Calculated properties

Crystal  Case  Theory  Bader charge of O (ground state) [e]  Bader charge of O (with the core hole, counting its charge) [e]
(101) face of alpha-cristobalite SiO2 carrying 4.9 hydroxyls per square nanometre as single silanols  surface O atom (bonded to H and Si, and to Ge of the adsorbate; donating an H bond to O; level with the adsorbate-free surface's top heavy atom) beside intact adsorbed GeCl2, surface concentration Γ = 0.61 nm⁻²  r²SCAN on r²SCAN+rVV10 geometries  -1.51  -1.06